Simulation summary

We ran PET-OMat-S (machine-learned potential) on the (100) surface of Zr2Te (space group C2/m) (d_slab = 7.6 Å) and found that its surface energy per unit area is 0.7 J/m2.

We ran rVV10 on Mg2Al2S3Te2 (space group P-3m1) and found that its average volume per atom is 25 Å³/atom.